Cu3Au(111) on Si-ended Mo5Si3(110) (W5Si3 structure)
functional: r²SCAN+rVV10
ideal work of separation (W_sep): 2.74 J m⁻²
adhesion work (no more than twice the surface energy of the metal): 2.74 J m⁻²
metal–substrate distance: 1.63 Å

TiB2/In2AsP(001) interface
functional: r²SCAN with HSE06 band edges
remark: this method failed a lab check: a barrier's change between two contacts on one III–V crystal; this method failed a lab check: a barrier's change between two nitrides or other such compounds on Si or Ge
n-type barrier height: -0.13 eV
p-type barrier height: 0.88 eV

P6/mmm ThNi2(10-10) on I-42m Cu2CdSnTe4(001)
functional: r²SCAN+rVV10
remark: this method failed a lab check: work of separation
separation work: 2.43 J m⁻²

Be3Pt gate electrode on a-ZrO2
functional: r2SCAN
remark: a learned potential made the glass
vacuum work function of the separated metal slab: 4.042 eV
unrelaxed work of separation: 3.410 J m⁻²

crystalline Ta3Be gate electrode on a-HfO2
functional: r2SCAN
remark: a learned potential made the glass; this method failed its lab check
effective metal work function: 3.707 eV

film of PtSi(100) on Ba3P4(010)
functional: r²SCAN+rVV10 with HSE06 band edges
remark: this method failed a lab check: a barrier's change between two metals on one substrate
n-type barrier height: 0.79 eV
p-type barrier height: 0.28 eV

P63/mmc NiSb(0001) on R-3m YOF(0001)
functional: r²SCAN+rVV10
shortest interatomic distance across the interface: 2.01 Å
potential step due to the interface dipole: 1.76 eV

Sb2S3(100)/NaYS2(10-14) junction
functional: r²SCAN+rVV10 with HSE06 band edges
VBO (Sb2S3 relative to NaYS2): -0.04 eV
CBO (Sb2S3 relative to NaYS2): -1.43 eV

Cmcm NiB(110) on R-3m LaCuO2(01-12)
functional: r²SCAN+rVV10
remark: this method failed a lab check: work of separation
separation work: 1.74 J m⁻²

largely disordered Be3Pd gate electrode on a-HfO2, interfacial oxygen 7 nm⁻²
functional: r2SCAN
remark: a learned potential made the glass; this method failed its lab check
effective metal work function: 3.519 eV

a-Zr0.8Ge0.2O2 on 4H-SiC
functional: dielectric-dependent PBE0
remark: a learned potential made the glass
calculated E_g (insulator): 5.845 eV

In/AlGaN2(0001) interface
functional: r²SCAN with HSE06 band edges
remark: this method failed its lab check
n-type barrier height: 1.53 eV
p-type barrier height: 2.66 eV

a-Ca0.6Er0.4O1.03N0.11 on 4H-SiC
functional: r²SCAN with hybrid band edges
remark: a learned potential made the glass; this method failed a lab check: barrier for electrons; 4f levels left out
CBO (Ca0.6Er0.4O1.03N0.11 relative to 4H-SiC): -0.576 eV

HfNBr bilayer (space group No. 59)
functional: r²SCAN+rVV10
remark: this method failed a lab check: normal stiffness
interfacial normal stiffness: 37.3 GPa/nm

film of rhombohedral GeTe(11-20) on LiTa3O8(110)
functional: r²SCAN+rVV10
separation work: 0.29 J m⁻²
shortest interatomic distance across the interface: 2.02 Å
potential step due to the interface dipole: -0.56 eV

a-Y0.6Ho0.4O1.5 on 4H-SiC
functional: r²SCAN with hybrid band edges
remark: a learned potential made the glass; 4f levels left out
VBO (4H-SiC relative to Y0.6Ho0.4O1.5): 2.589 eV